When Ba3La2Bi3 (space group P-4m2, no. 115) is calculated with PBE, the unit-cell edge length a is 4.872 Å, the c is 14.06 Å, the crystallographic density D_x is 6.552 g/cc and the average nearest-neighbor distance is 3.512 Å. When MgZnO2 (space group P3m1) (+3% biaxial strain in the (0001) plane, other dimensions held) is calculated with WC, the total energy per atom referenced to zero strain is 20.40 meV/atom and the average in-plane stress (tensile positive) is 8.508 GPa. When Zn3S2Se (space group P3m1) (at 3 GPa) is calculated with PBEsol+U, the calculated VBM–CBM gap is 2.25 eV. When CoCuAl (space group Fmmm, no. 69) is calculated with EAM (force field) (remark: doubtful: it relaxed to a cell whose proportions differ from the given one's by over 8%), the minimum optical phonon frequency ω_min at the Γ point (imaginary modes negative) is -29.60 cm⁻¹.